First-principles data

amorphous organosilicate dielectric (SiCOH) averaging 0.67 methyl groups per silicon atom (simulated as Si27C18O45H54), reaction Si-O + H2S → Si-SH + H-O of one molecule with one Si-O bond, at one 1.64 Å bond picked for a low product, with the attacked Si bonded to 3 O and 1 C, and the leaving O to 2 Si at an angle of 134° to the bond | r2SCAN+rVV10 (remark: not checked against measurements; the glass is a bond-switching model; includes a lasting rearrangement of the glass) | energy of the molecule beside the bond before it reacts (relative to the free gas and the empty glass) -0.15 eV
amorphous-phase Zr2Al2O7, reaction Al-O + NH3 → Al-NH2 + H-O of one molecule with one Al-O bond, at one 1.79 Å bond picked for a low product, with the attacked Al bonded to 4 O, and the leaving O to 2 Al and 1 Zr at angles of 112° and 135° to the bond | r2SCAN+rVV10 (remark: not checked against measurements; a learned potential made the glass; other bonds change too; the search is unsure in glasses with a metal) | energy of the molecule beside the bond before it reacts (relative to the free gas and the empty glass) 0.93 eV
silicon (amorphous, hydrogenated, 10 at.% H, cell formula H12Si108), reaction Si-Si + HF → Si-F + H-Si of one molecule with one Si-Si bond, at one 2.37 Å bond picked as typical, with the attacked Si bonded to 4 Si, and the leaving Si to 4 Si at angles of 90°, 96° and 116° to the bond | rev-vdW-DF2 on r2SCAN+rVV10 geometries (remark: not checked against measurements; a learned potential made the glass; some cells of the glass have a lower form) | energy of the molecule beside the bond before it reacts (relative to the free gas and the empty glass) 0.93 eV
amorphous-phase SiO2, reaction Si-O + HBr → Si-Br + H-O of one molecule with one Si-O bond, at one 1.61 Å bond picked as typical, with the attacked Si bonded to 4 O, and the leaving O to 2 Si at an angle of 158° to the bond | r2SCAN on r2SCAN+rVV10 geometries (remark: not checked against measurements; a learned potential made the glass) | energy of the molecule beside the bond before it reacts (relative to the free gas and the empty glass) -0.01 eV
phosphosilicate glass with one P to eight Si (modelled as Si32P4O74), reaction P=O + H2O → P(OH)-OH of one molecule with one P=O bond, at one 1.46 Å bond picked as typical, with the attacked P bonded to 4 O, and the double bond's O to 1 P | r2SCAN on r2SCAN+rVV10 geometries (remark: not checked against measurements; the glass is a bond-switching model) | energy of the molecule beside the bond before it reacts (relative to the free gas and the empty glass) -0.42 eV
amorphous-phase GeS2, reaction Ge-S + HF → Ge-F + H-S of one molecule with one Ge-S bond, at one 2.27 Å bond picked as typical, with the attacked Ge bonded to 4 S, and the leaving S to 2 Ge at an angle of 82° to the bond | rev-vdW-DF2 on r2SCAN+rVV10 geometries (remark: not checked against measurements; a learned potential made the glass) | energy of the molecule beside the bond before it reacts (relative to the free gas and the empty glass) -0.22 eV
hydrogenated amorphous silicon carbonitride (SiCN:H) with 39% H (modelled as Si36N22C28H54), reaction Si-N + H2 → Si-H + H-N of one molecule with one Si-N bond, at one 1.77 Å bond picked as typical, with the attacked Si bonded to 1 N and 3 C, and the leaving N to 3 Si at angles of 113° and 119° to the bond | r2SCAN+rVV10 (remark: not checked against measurements; the glass is a bond-switching model) | energy of the molecule beside the bond before it reacts (relative to the free gas and the empty glass) -0.08 eV
H-free amorphous silicon oxycarbide with 9 at.% C (Si42C10O64 model), reaction Si-C + HF → Si-F + H-C of one molecule with one Si-C bond, at one 1.89 Å bond picked as typical, with the attacked Si bonded to 3 O and 1 C, and the leaving C to 4 Si at angles of 107°, 114° and 117° to the bond | r2SCAN+rVV10 (remark: not checked against measurements; the glass is a bond-switching model) | energy of the molecule beside the bond before it reacts (relative to the free gas and the empty glass) -0.45 eV
amorphous SiOCN containing 11 atomic percent hydrogen (modeled as Si40O40N18C10H14), reaction Si-C + NH3 → Si-NH2 + H-C of one molecule with one Si-C bond, at one 1.84 Å bond picked as typical, with the attacked Si bonded to 1 O and 3 C, and the leaving C to 2 H and 2 Si at angles of 105°, 109° and 114° to the bond | r2SCAN+rVV10 (remark: not checked against measurements; the glass is a bond-switching model; other bonds change too) | energy of the molecule beside the bond before it reacts (relative to the free gas and the empty glass) -0.64 eV
amorphous Al2O3, reaction Al-O + CH3OH → Al-OCH3 + H-O of one molecule with one Al-O bond, at one 1.91 Å bond picked as typical, with the attacked Al bonded to 5 O, and the leaving O to 4 Al at angles of 91°, 92° and 156° to the bond | rev-vdW-DF2 on r2SCAN+rVV10 geometries (remark: not checked against measurements; a learned potential made the glass; other bonds change too; the search is unsure in glasses with a metal; includes a lasting rearrangement of the glass) | energy of the molecule beside the bond before it reacts (relative to the free gas and the empty glass) 3.07 eV
amorphous SiBCN containing 8 atomic percent hydrogen (modeled as Si28B24N54C8H10), reaction B-C + H2 → B-H + H-C of one molecule with one B-C bond, at one 1.55 Å bond picked as typical, with the attacked B bonded to 2 N and 1 C, and the leaving C to 2 B and 2 Si at angles of 99°, 111° and 118° to the bond | PBE0-D3(BJ) on r2SCAN+rVV10 geometries (remark: not checked against measurements; the glass is a bond-switching model; this glass's gap and easiest reactions may be those of defects) | energy of the molecule beside the bond before it reacts (relative to the free gas and the empty glass) -0.16 eV
fluorine-doped silicate glass (SiOF) with 7 at% F (Si36F8O68 supercell), reaction Si-F + NH3 → Si-NH2 + HF of one molecule with one Si-F bond, at one 1.58 Å bond picked for a low transition state, with the attacked Si bonded to F at 1.58, O at 1.60, O at 1.61 and O at 1.62 Å, and the leaving F to Si at 1.58 Å, the 1st of 2 such | r2SCAN+rVV10 (remark: not checked against measurements; the glass is a bond-switching model) | energy of the molecule beside the bond before it reacts (relative to the free gas and the empty glass) -0.23 eV
amorphous-phase HfSiO4, reaction Si-O + H2O → Si-OH + H-O of one molecule with one Si-O bond, at one 1.65 Å bond picked for a low transition state, with the attacked Si bonded to 4 O, and the leaving O to 1 Si and 2 Hf at angles of 102° and 127° to the bond | r2SCAN+rVV10 (remark: not checked against measurements; a learned potential made the glass; other bonds change too; the search is unsure in glasses with a metal) | energy of the molecule beside the bond before it reacts (relative to the free gas and the empty glass) -0.73 eV
OSG (SiCOH) with a Si-CH2-Si to Si-O-Si ratio of 1:3 (Si32C16O48H32 cell), reaction Si-C + NH3 → Si-NH2 + H-C of one molecule with one Si-C bond, at one 1.86 Å bond picked for a low transition state, with the attacked Si bonded to 2 O and 2 C, and the leaving C to 2 H and 2 Si at angles of 105°, 106° and 126° to the bond | rev-vdW-DF2 on r2SCAN+rVV10 geometries (remark: not checked against measurements; the glass is a bond-switching model) | energy of the molecule beside the bond before it reacts (relative to the free gas and the empty glass) -0.37 eV
Si44N62H26 supercell representing amorphous SiN:H with 20 at% H, reaction Si-N + H2S → Si-SH + H-N of one molecule with one Si-N bond, at one 1.79 Å bond picked for a low transition state, with the attacked Si bonded to 1 H and 3 N, and the leaving N to 1 H and 2 Si at angles of 119° and 126° to the bond | r2SCAN on r2SCAN+rVV10 geometries (remark: not checked against measurements; the glass is a bond-switching model; includes a lasting rearrangement of the glass) | energy of the molecule beside the bond before it reacts (relative to the free gas and the empty glass) 0.41 eV
organosilica glass (SiCOH) with equimolar CH3 and Si (model composition Si22C22O33H66), reaction Si-CH3 + HF → Si-F + CH4 of one molecule with one Si-CH3 bond, at one 1.86 Å bond picked for a low transition state, with the attacked Si bonded to 2 O and 2 C, and the leaving C to 3 H and 1 Si at angles of 110°, 111° and 112° to the bond | r2SCAN+rVV10 (remark: not checked against measurements; the glass is a bond-switching model) | energy of the molecule beside the bond before it reacts (relative to the free gas and the empty glass) -0.53 eV
amorphous Hf2Si2O5N2, reaction Hf-O + H2O → Hf-OH + H-O of one molecule with one Hf-O bond, at one 2.11 Å bond picked as typical, with the attacked Hf bonded to 4 O and 2 N, and the leaving O to 1 Si and 2 Hf at angles of 97° and 100° to the bond | r2SCAN on r2SCAN+rVV10 geometries (remark: not checked against measurements; a learned potential made the glass; other bonds change too; the search is unsure in glasses with a metal) | energy of the molecule beside the bond before it reacts (relative to the free gas and the empty glass) -0.40 eV
amorphous carbon-doped silicon oxide (SiCOH) with a methyl/Si molar ratio of one third (represented by Si30C10O55H30), reaction Si-CH3 + HCl → Si-Cl + CH4 of one molecule with one Si-CH3 bond, at one 1.84 Å bond picked for a low transition state, with the attacked Si bonded to 3 O and 1 C, and the leaving C to 3 H and 1 Si at angles of 111°, 111° and 111° to the bond | PBE0-D3(BJ) on r2SCAN+rVV10 geometries (remark: not checked against measurements; the glass is a bond-switching model) | energy of the molecule beside the bond before it reacts (relative to the free gas and the empty glass) -0.43 eV
amorphous Si2N2O, reaction Si-N + NH3 → Si-NH2 + H-N of one molecule with one Si-N bond, at one 1.72 Å bond picked as typical, with the attacked Si bonded to 4 N, and the leaving N to 3 Si at angles of 118° and 128° to the bond | r2SCAN+rVV10 (remark: not checked against measurements; a learned potential made the glass) | energy of the molecule beside the bond before it reacts (relative to the free gas and the empty glass) 0.71 eV
amorphous-phase MgSiO3, reaction Mg-O + H2O → Mg-OH + H-O of one molecule with one Mg-O bond, at one 1.99 Å bond picked as typical, with the attacked Mg bonded to 5 O, and the leaving O to 1 Si and 2 Mg at angles of 121° and 145° to the bond | r2SCAN on r2SCAN+rVV10 geometries (remark: not checked against measurements; a learned potential made the glass; other bonds change too; the search is unsure in glasses with a metal) | energy of the molecule beside the bond before it reacts (relative to the free gas and the empty glass) -0.21 eV
amorphous-phase TiSi2O6, reaction Ti-O + H2O → Ti-OH + H-O of one molecule with one Ti-O bond, at one 1.75 Å bond picked for a low transition state, with the attacked Ti bonded to 4 O, and the leaving O to 2 Ti at an angle of 99° to the bond | PBE0-D3(BJ) on r2SCAN+rVV10 geometries (remark: not checked against measurements; a learned potential made the glass; other bonds change too; the search is unsure in glasses with a metal; counted from a lower form of the glass) | energy of the molecule beside the bond before it reacts (relative to the free gas and the empty glass) -1.21 eV
amorphous-phase GeSe2, reaction Se-Se + HF → Se-F + H-Se of one molecule with one Se-Se bond, at one 2.41 Å bond picked for a low transition state and for a low product, with the attacked Se bonded to 1 Ge and 1 Se, and the leaving Se to 1 Ge and 1 Se at an angle of 86° to the bond | r2SCAN+rVV10 (remark: not checked against measurements; a learned potential made the glass) | energy of the molecule beside the bond before it reacts (relative to the free gas and the empty glass) -0.55 eV
amorphous-phase Al2SiO5, reaction Al-O + HF → Al-F + H-O of one molecule with one Al-O bond, at one 1.72 Å bond picked for a low transition state, with the attacked Al bonded to 4 O, and the leaving O to 1 Si and 1 Al at an angle of 121° to the bond | r2SCAN on r2SCAN+rVV10 geometries (remark: not checked against measurements; a learned potential made the glass; the search is unsure in glasses with a metal) | energy of the molecule beside the bond before it reacts (relative to the free gas and the empty glass) -0.44 eV
amorphous SiO2 with one OH group to six Si (modelled as Si36O75H6), reaction Si-O + HF → Si-F + H-O of one molecule with one Si-O bond, at one 1.64 Å bond picked for a low transition state, with the attacked Si bonded to 4 O, and the leaving O to 2 Si at an angle of 120° to the bond | rev-vdW-DF2 on r2SCAN+rVV10 geometries (remark: not checked against measurements; the glass is a bond-switching model; counted from a lower form of the glass) | energy of the molecule beside the bond before it reacts (relative to the free gas and the empty glass) -0.49 eV
amorphous-phase Ta2O5, reaction Ta-O + H2 → Ta-H + H-O of one molecule with one Ta-O bond, at one 1.98 Å bond picked for a low transition state and for a low product, with the attacked Ta bonded to 5 O, and the leaving O to 2 Ta at an angle of 105° to the bond | PBE0-D3(BJ) on r2SCAN+rVV10 geometries (remark: not checked against measurements; a learned potential made the glass; the search is unsure in glasses with a metal) | energy of the molecule beside the bond before it reacts (relative to the free gas and the empty glass) -0.11 eV
amorphous SiO_x (x = 1.75) in a supercell of composition Si40O70, reaction Si-O + HF → Si-F + H-O of one molecule with one Si-O bond, at one 1.65 Å bond picked for a low transition state, with the attacked Si bonded to 3 O and 1 Si, and the leaving O to 2 Si at an angle of 135° to the bond | r2SCAN+rVV10 (remark: not checked against measurements; the glass is a bond-switching model) | energy of the molecule beside the bond before it reacts (relative to the free gas and the empty glass) -0.53 eV
amorphous SiO_x (x = 1.5) in a supercell of composition Si44O66, reaction Si-Si + HF → Si-F + H-Si of one molecule with one Si-Si bond, at one 2.34 Å bond picked as typical, with the attacked Si bonded to 2 O and 2 Si, and the leaving Si to 4 Si at angles of 96°, 97° and 104° to the bond | r2SCAN+rVV10 (remark: not checked against measurements; the glass is a bond-switching model) | energy of the molecule beside the bond before it reacts (relative to the free gas and the empty glass) -0.13 eV
a-SiC:H with 42 at.% H (modeled as Si40C44H60), reaction Si-C + HF → Si-F + H-C of one molecule with one Si-C bond, at one 1.95 Å bond picked as typical, with the attacked Si bonded to 1 H and 3 C, and the leaving C to 4 Si at angles of 108°, 109° and 110° to the bond | rev-vdW-DF2 on r2SCAN+rVV10 geometries (remark: not checked against measurements; the glass is a bond-switching model) | energy of the molecule beside the bond before it reacts (relative to the free gas and the empty glass) -0.03 eV
amorphous-phase Zn2SiO4, reaction Si-O + H2O → Si-OH + H-O of one molecule with one Si-O bond, at one 1.6 Å bond picked for a low transition state, with the attacked Si bonded to 4 O, and the leaving O to 1 Si and 1 Zn at an angle of 109° to the bond | r2SCAN on r2SCAN+rVV10 geometries (remark: not checked against measurements; a learned potential made the glass; other bonds change too; the search is unsure in glasses with a metal) | energy of the molecule beside the bond before it reacts (relative to the free gas and the empty glass) -0.84 eV
amorphous-phase Ga2O3, reaction Ga-O + H2O → Ga-OH + H-O of one molecule with one Ga-O bond, at one 1.89 Å bond picked for a low transition state, with the attacked Ga bonded to 5 O, and the leaving O to 3 Ga at angles of 103° and 118° to the bond | rev-vdW-DF2 on r2SCAN+rVV10 geometries (remark: not checked against measurements; a learned potential made the glass; other bonds change too; the search is unsure in glasses with a metal) | energy of the molecule beside the bond before it reacts (relative to the free gas and the empty glass) -0.41 eV
B- and P-doped silica glass with B:P:Si = 3:2:14 (simulated as Si28B6P4O75), reaction Si-O + H2 → Si-H + H-O of one molecule with one Si-O bond, at one 1.62 Å bond picked as typical, with the attacked Si bonded to 4 O, and the leaving O to 2 Si at an angle of 143° to the bond | rev-vdW-DF2 on r2SCAN+rVV10 geometries (remark: not checked against measurements; the glass is a bond-switching model) | energy of the molecule beside the bond before it reacts (relative to the free gas and the empty glass) 0.04 eV
amorphous-phase AlN, reaction Al-N + H2O → Al-OH + H-N of one molecule with one Al-N bond, at one 2.04 Å bond picked for a low transition state, with the attacked Al bonded to 4 N, and the leaving N to 4 Al at angles of 87°, 114° and 116° to the bond | PBE0-D3(BJ) on r2SCAN+rVV10 geometries (remark: not checked against measurements; a learned potential made the glass; the search is unsure in glasses with a metal) | energy of the molecule beside the bond before it reacts (relative to the free gas and the empty glass) -0.03 eV